- O4 S1 Zn1 (space group Cmcm, No. 63): r2SCAN first-neighbor distance r(S–O) 1.46 Å, first-neighbor distance r(Zn–O) 2.00 Å